First-principles data

[PET-OMAD-S (machine-learned potential)] Ti4IrRh3Sb4 (space group P-43m): Hill shear modulus = 49.22 GPa, Young's modulus (Voigt–Reuss–Hill average) = 131.7 GPa, highest Γ-point phonon frequency of the simulation cell = 267.6 cm⁻¹, E_mix (ref. TiRhSb and TiIrSb, both F-43m) = -0.647 meV/atom, Poisson's ratio from the Hill-averaged bulk and shear moduli = 0.338, polycrystalline P-wave velocity = 4.797 km s⁻¹
[MACE-MPA-0 (machine-learned potential)] Sr2NiCu (space group R3m): Hill shear modulus = 12.97 GPa, Young's modulus (Voigt–Reuss–Hill average) = 33.36 GPa, elastic stiffness constant C11 = 58.51 GPa, elastic stiffness constant C12 = 21.23 GPa, elastic stiffness constant C13 = 11.51 GPa, elastic stiffness constant C33 = 37.53 GPa
[PET-OMAD-S (machine-learned potential)] SrPd2SiP (space group I4mm): Hill shear modulus = 51.84 GPa, Young's modulus (Voigt–Reuss–Hill average) = 134.3 GPa, elastic stiffness constant C11 = 173.4 GPa, elastic stiffness constant C12 = 61.84 GPa, elastic stiffness constant C13 = 85.13 GPa, elastic stiffness constant C33 = 177.3 GPa
[DFT (PBEsol)] Ga2B4As3Bi3 (space group #156): Hill shear modulus = 56.38 GPa, Young's modulus (Voigt–Reuss–Hill average) = 137.3 GPa, elastic stiffness constant C11 = 161.0 GPa, elastic stiffness constant C12 = 43.78 GPa, elastic stiffness constant C13 = 33.07 GPa, elastic stiffness constant C33 = 187.6 GPa
[PET-OMAD-S (machine-learned potential)] HfTiLi (space group #129): Hill shear modulus = 17.88 GPa, Young's modulus (Voigt–Reuss–Hill average) = 47.35 GPa, elastic stiffness constant C11 = 69.72 GPa, elastic stiffness constant C12 = 59.70 GPa, elastic stiffness constant C13 = 32.50 GPa, elastic stiffness constant C33 = 44.94 GPa
[SevenNet-l3i5 (machine-learned potential)] Ba2SiS4 (space group #11): Hill shear modulus = 11.06 GPa, Young's modulus (Voigt–Reuss–Hill average) = 28.35 GPa, highest Γ-point phonon frequency of the simulation cell = 499.2 cm⁻¹, Poisson's ratio from the Hill-averaged bulk and shear moduli = 0.282, polycrystalline P-wave velocity = 3.181 km s⁻¹, v_t (polycrystal) = 1.754 km s⁻¹
[MACE-MPA-0 (machine-learned potential)] HfZrAu2 (space group #99): Hill shear modulus = 56.20 GPa, Young's modulus (Voigt–Reuss–Hill average) = 149.3 GPa, elastic stiffness constant C11 = 177.2 GPa, elastic stiffness constant C12 = 129.7 GPa, elastic stiffness constant C13 = 120.0 GPa, elastic stiffness constant C33 = 216.4 GPa
[DFT (PBEsol)] Na2LiZr3Rh3Sn3 (space group #44): Hill shear modulus = 63.86 GPa, Young's modulus (Voigt–Reuss–Hill average) = 163.8 GPa, highest Γ-point phonon frequency of the simulation cell = 393.0 cm⁻¹, E_mix (ref. LiZrRhSn and NaZrRhSn, both F-43m) = 4.129 meV/atom, Poisson's ratio from the Hill-averaged bulk and shear moduli = 0.282, polycrystalline P-wave velocity = 5.147 km s⁻¹
[PET-MAD-S 1.6 (machine-learned potential)] Sc2Ru3Ga (space group Cmmm): Hill shear modulus = 64.62 GPa, Young's modulus (Voigt–Reuss–Hill average) = 170.9 GPa, Poisson's ratio from the Hill-averaged bulk and shear moduli = 0.323, polycrystalline P-wave velocity = 5.432 km s⁻¹, v_t (polycrystal) = 2.779 km s⁻¹, θ_D from elastic constants = 373.3 K
[MACE-MPA-0 (machine-learned potential)] LaAuSi (space group I-4m2): Hill shear modulus = 31.96 GPa, Young's modulus (Voigt–Reuss–Hill average) = 84.71 GPa, elastic stiffness constant C11 = 119.9 GPa, elastic stiffness constant C12 = 52.77 GPa, elastic stiffness constant C13 = 60.82 GPa, elastic stiffness constant C33 = 142.3 GPa
[PET-OMAD-S (machine-learned potential)] Pb2CdSnSe4 (space group P2/m): Hill shear modulus = 21.42 GPa, Young's modulus (Voigt–Reuss–Hill average) = 56.57 GPa, Poisson's ratio from the Hill-averaged bulk and shear moduli = 0.320, polycrystalline P-wave velocity = 3.265 km s⁻¹, v_t (polycrystal) = 1.678 km s⁻¹, θ_D from elastic constants = 188.3 K
[PET-OMat-S (machine-learned potential)] Pb6SSe4Te (space group #156): Hill shear modulus = 22.47 GPa, Young's modulus (Voigt–Reuss–Hill average) = 57.47 GPa, elastic stiffness constant C11 = 71.50 GPa, elastic stiffness constant C12 = 24.07 GPa, elastic stiffness constant C13 = 34.56 GPa, elastic stiffness constant C33 = 60.96 GPa
[PET-OMAD-S (machine-learned potential)] CaAl2S4 (space group I422): Hill shear modulus = 24.65 GPa, Young's modulus (Voigt–Reuss–Hill average) = 61.79 GPa, elastic stiffness constant C11 = 58.14 GPa, elastic stiffness constant C12 = 28.99 GPa, elastic stiffness constant C13 = 20.17 GPa, elastic stiffness constant C33 = 139.2 GPa
[MACE-MPA-0 (machine-learned potential)] Hf4AlSiC2 (space group #187): Hill shear modulus = 95.98 GPa, Young's modulus (Voigt–Reuss–Hill average) = 237.3 GPa, elastic stiffness constant C11 = 266.2 GPa, elastic stiffness constant C12 = 89.32 GPa, elastic stiffness constant C13 = 92.87 GPa, elastic stiffness constant C33 = 267.2 GPa
[PET-OMAD-S (machine-learned potential)] CaYSe2 (space group P4/mmm): Hill shear modulus = 35.32 GPa, Young's modulus (Voigt–Reuss–Hill average) = 90.84 GPa, elastic stiffness constant C11 = 111.1 GPa, elastic stiffness constant C12 = 77.89 GPa, elastic stiffness constant C13 = 21.95 GPa, elastic stiffness constant C33 = 170.4 GPa
[SevenNet-l3i5 (machine-learned potential)] Pd3Al (space group P4/mbm): Hill shear modulus = 51.92 GPa, Young's modulus (Voigt–Reuss–Hill average) = 140.5 GPa, elastic stiffness constant C11 = 245.2 GPa, elastic stiffness constant C12 = 94.10 GPa, elastic stiffness constant C13 = 138.5 GPa, elastic stiffness constant C33 = 204.8 GPa
[DFT (PBEsol)] Rb2PdClF2Br (space group #38): Hill shear modulus = 9.06 GPa, Young's modulus (Voigt–Reuss–Hill average) = 23.04 GPa, highest Γ-point phonon frequency of the simulation cell = 492.3 cm⁻¹, E_mix (ref. Rb2PdF3Br and Rb2PdCl3Br, both Amm2) = 9.926 meV/atom, Poisson's ratio from the Hill-averaged bulk and shear moduli = 0.272, polycrystalline P-wave velocity = 2.651 km s⁻¹
[MACE-MPA-0 (machine-learned potential)] Au2SiS3 (space group #36): Hill shear modulus = 12.51 GPa, Young's modulus (Voigt–Reuss–Hill average) = 28.70 GPa, Poisson's ratio from the Hill-averaged bulk and shear moduli = 0.147, polycrystalline P-wave velocity = 2.232 km s⁻¹, v_t (polycrystal) = 1.436 km s⁻¹, θ_D from elastic constants = 163.6 K
[SevenNet-l3i5 (machine-learned potential)] VNi2Si3 (space group #115): Hill shear modulus = 41.56 GPa, Young's modulus (Voigt–Reuss–Hill average) = 115.8 GPa, elastic stiffness constant C11 = 234.9 GPa, elastic stiffness constant C12 = 138.9 GPa, elastic stiffness constant C13 = 162.4 GPa, elastic stiffness constant C33 = 217.2 GPa
[PET-OMat-S (machine-learned potential)] BaSrCo2Ga2Sn4 (space group #38): Hill shear modulus = 27.27 GPa, Young's modulus (Voigt–Reuss–Hill average) = 70.51 GPa, Poisson's ratio from the Hill-averaged bulk and shear moduli = 0.293, polycrystalline P-wave velocity = 3.744 km s⁻¹, v_t (polycrystal) = 2.026 km s⁻¹, θ_D from elastic constants = 233.6 K
[PET-OMat-S (machine-learned potential)] Hf4CN3 (space group #139): Hill shear modulus = 156.7 GPa, Young's modulus (Voigt–Reuss–Hill average) = 389.0 GPa, elastic stiffness constant C11 = 530.0 GPa, elastic stiffness constant C12 = 115.2 GPa, elastic stiffness constant C13 = 115.1 GPa, elastic stiffness constant C33 = 502.1 GPa
[PET-OMAD-S+D3(BJ) (machine-learned potential)] GaAl2P2N (space group #44): Hill shear modulus = 52.45 GPa, Young's modulus (Voigt–Reuss–Hill average) = 135.8 GPa, Poisson's ratio from the Hill-averaged bulk and shear moduli = 0.295, calculated Vickers hardness (empirical relation) = 7.919 GPa, polycrystalline P-wave velocity = 7.300 km s⁻¹, v_t (polycrystal) = 3.936 km s⁻¹
[DFT (PBEsol)] Sr2SnPbO6 (space group Cm): Hill shear modulus = 29.04 GPa, Young's modulus (Voigt–Reuss–Hill average) = 79.50 GPa, highest Γ-point phonon frequency of the simulation cell = 639.0 cm⁻¹, E_mix (ref. SrSnO3 and SrPbO3, both C2/m) = 2.322 meV/atom, Poisson's ratio from the Hill-averaged bulk and shear moduli = 0.369, polycrystalline P-wave velocity = 4.689 km s⁻¹
[DFT (PBEsol)] Li2GaAlSe4 (space group #121): Hill shear modulus = 16.88 GPa, Young's modulus (Voigt–Reuss–Hill average) = 44.64 GPa, elastic stiffness constant C11 = 59.83 GPa, elastic stiffness constant C12 = 44.34 GPa, elastic stiffness constant C13 = 28.96 GPa
[PET-OMat-S (machine-learned potential)] ZnCo3Al2 (space group P4/mmm): Hill shear modulus = 102.9 GPa, Young's modulus (Voigt–Reuss–Hill average) = 256.9 GPa, elastic stiffness constant C11 = 264.7 GPa, elastic stiffness constant C12 = 123.3 GPa, elastic stiffness constant C13 = 124.2 GPa, elastic stiffness constant C33 = 258.8 GPa
[PET-OMAD-S (machine-learned potential)] Sc6AlSn (space group P4/mmm): Hill shear modulus = 37.61 GPa, Young's modulus (Voigt–Reuss–Hill average) = 93.55 GPa, elastic stiffness constant C11 = 95.28 GPa, elastic stiffness constant C12 = 41.05 GPa, elastic stiffness constant C13 = 45.70 GPa, elastic stiffness constant C33 = 92.04 GPa
[PET-MAD-S 1.6 (machine-learned potential)] InGa2Al2N5 (space group Imm2): Hill shear modulus = 102.3 GPa, Young's modulus (Voigt–Reuss–Hill average) = 258.9 GPa, Poisson's ratio from the Hill-averaged bulk and shear moduli = 0.266, calculated Vickers hardness (empirical relation) = 15.44 GPa, polycrystalline P-wave velocity = 7.740 km s⁻¹, v_t (polycrystal) = 4.373 km s⁻¹
[PET-MAD-S 1.6 (machine-learned potential)] InGaAl2Sb4 (space group #156): Hill shear modulus = 25.76 GPa, Young's modulus (Voigt–Reuss–Hill average) = 65.59 GPa, elastic stiffness constant C11 = 86.04 GPa, elastic stiffness constant C12 = 33.08 GPa, elastic stiffness constant C13 = 23.84 GPa, elastic stiffness constant C33 = 100.2 GPa
[DFT-LDA] InAlO3 (space group R3m): Hill shear modulus = 91.48 GPa, Young's modulus (Voigt–Reuss–Hill average) = 238.8 GPa, elastic stiffness constant C11 = 310.9 GPa, elastic stiffness constant C12 = 161.6 GPa, elastic stiffness constant C13 = 137.0 GPa
[DFT (PBEsol)] AlGa3O6 (space group #8): Hill shear modulus = 77.83 GPa, Young's modulus (Voigt–Reuss–Hill average) = 203.3 GPa, highest Γ-point phonon frequency of the simulation cell = 757.5 cm⁻¹, E_mix (ref. Ga2O3 and Al2O3, both C2/m) = 16.51 meV/atom, Poisson's ratio from the Hill-averaged bulk and shear moduli = 0.306, polycrystalline P-wave velocity = 7.231 km s⁻¹
[SevenNet-0 (machine-learned potential)] W6AlGa2C3 (space group #8): Hill shear modulus = 49.29 GPa, Young's modulus (Voigt–Reuss–Hill average) = 136.2 GPa, highest Γ-point phonon frequency of the simulation cell = 632.0 cm⁻¹, E_mix (ref. W2GaC and W2AlC, both R3m) = 0.129 meV/atom, Poisson's ratio from the Hill-averaged bulk and shear moduli = 0.382, polycrystalline P-wave velocity = 4.366 km s⁻¹
[PET-OMat-S (machine-learned potential)] TiMoN (space group #123): Hill shear modulus = 82.35 GPa, Young's modulus (Voigt–Reuss–Hill average) = 222.1 GPa, elastic stiffness constant C11 = 309.1 GPa, elastic stiffness constant C12 = 229.2 GPa, elastic stiffness constant C13 = 176.8 GPa, elastic stiffness constant C33 = 420.7 GPa